| crystal | system | functional | smallest-magnitude principal value of the ¹³C hyperfine tensor [MHz] | ¹³C hyperfine tensor eigenvalue with the second-largest absolute value [MHz] | largest-magnitude principal component of the carbon-13 HFC tensor [MHz] | core-polarization contribution to the ¹³C isotropic hyperfine coupling constant [MHz] |
|---|---|---|---|---|---|---|
| 4H-silicon carbide | Si-site vacancy adjacent to a C-on-Si antisite (V(Si)–C(Si)), 4H polytype, charge -2, spin 1, on the hexagonal site of Si and the quasi-cubic site of Si, about C1 symmetry, nucleus: C with 1 C at 1.57 Å and 2 Si at 1.89 Å, with the most spin | HSE06 hybrid DFT | 29.4 | 30.9 | 127 | -37.8 |